| Formula | Symmetry | Case | Method | Remark | Result | experiment |
|---|---|---|---|---|---|---|
| Y3GaO6 | Ia-3 | no spin | r2SCAN | - | ρ 5.27 g/cc; atomization energy per atom 6.53 eV per atom | - |
| trigonal CaBi2O6 | P-31m | - | HSE06 | - | calculated VBM–CBM gap 2.6 eV | - |
| monoclinic Sr2Pd2In | C2/c | - | r2SCAN+rVV10 | - | magnetic moment 0.0 μB/atom | - |
| SrMg15Ta8N24 | P1 | - | r2SCANh | - | cell volume per atom 13 Å^3/atom | - |
| hexagonal titanium diboride | - | - | r2SCAN | - | formation energy -1.1 eV per atom | formation enthalpy = -315.9 kJ/mol (hexagonal, 298 K) |
| monoclinic iridium ditelluride (IrTe2) | C2/m | - | r2SCAN | - | ρ 10.21 g/cc; formation energy ΔEcp relative to the most competing phases -58 meV/atom; atomization energy per atom 4.23 eV per atom; D(EF) 0.17 per eV per atom | IrTe2 (P-3m1): density = 10.3 g/cm³ (X-ray density) |
| GdCuO3 | R-3c | - | r2SCAN+U | - | ρ 8.21 g/cc; formation energy ΔEcp relative to the most competing phases 85 meV/atom | - |
| monoclinic CsZnF4 | C2/c | - | r2SCAN | - | elongation of the equilibrium morphology 1.08; equilibrium crystal shape (ECS) flatness 1.07; largest {hkl} Wulff area fraction 26 %; average surface energy γ_avg of the Wulff particle 0.25 J m⁻²; formation energy ΔEf for a 5 nm crystallite -2.328 eV per atom; sphericity (Wulff construction) 0.88 | - |
| monoclinic ZrSi2O6 | C2/c | - | HSE06 | - | cell volume per atom 13 Å^3/atom | - |
| Ca6Si2O | P21/c | interstitial H | the study of a defect in DD-RSH-CAM (with r2SCAN's lattice and size correction) | - | DD-RSH-CAM formation energy of H_i⁺ at the VBM referenced to H2 gas -0.53 eV | - |
| orthorhombic Dy2AlS | Cmcm | - | r2SCANh | 4f levels left out | calculated VBM–CBM gap 0.0 eV | - |
| orthorhombic Bi2TeO6 | Cmce | - | r2SCAN+rVV10 | - | cell volume per atom 13 Å^3/atom | - |
| orthorhombic YRhAg | Cmcm | (0 1 0) surface plane | r2SCAN | - | surface formation energy 1.3 J m⁻² | - |
| tetragonal Cu2MgGeTe4 | I-42m | (0 0 1) surface plane | r2SCAN+rVV10 | - | EA (semi-local DFT) 4.27 eV; depth of the valence band maximum below the vacuum level in semilocal DFT 4.76 eV | - |
| BaSn2 | P-3m1 | - | rev-vdW-DF2 | - | formation energy -0.7 eV per atom | - |
| TiS | P63/mmc | interstitial B | r2SCAN | - | B–host binding energy for a single guest atom -2.96 eV; ΔV_rel(B_i) 2.8 Å^3; net cell magnetic moment change ΔM for one added B atom 0.00 μB | - |
| HfBi | P4/nmm | - | r2SCAN+rVV10 | - | formation energy -0.3 eV per atom | - |
| monoclinic AgCuP2S2 | P21/m | - | derived from HSE06, and from the study of doping limits (r2SCAN, against HSE06's band edges) | - | doping-limit window width 1.50 eV | - |
| cubic HfWTc2 | Fm-3m | (3 3 1) surface plane | r2SCAN | - | surface formation energy 3.2 J m⁻² | - |
| tetragonal AuAlSe2 | P42/m | (1 0 0) surface plane | r2SCAN+rVV10 | - | surface formation energy 0.3 J m⁻² | - |
| trigonal calcium magnesium nitride (CaMg2N2) | P-3m1 | - | the study of doping limits (r2SCAN, against HSE06's band edges) | - | p-type pinning energy relative to the VBM 0.20 eV; n-type doping limit below the conduction band minimum 0.33 eV; lower of the two doping limits, each measured into the gap from its band edge 0.20 eV | - |
| Zr4AlN2 | P63/mmc | (0001) surface | the study of adsorption in HSE06 (starting from r2SCAN's structures) | - | DFT-HSE06 adsorption energy of atomic oxygen -3.281 eV | - |
| orthorhombic Y4ZnTe3 | Cmcm | - | r2SCAN+rVV10 | - | magnetic moment 0.1 μB/atom | - |
| cubic Y12Ni6In | Im-3 | - | r2SCAN+rVV10 | - | calculated VBM–CBM gap 0.0 eV | - |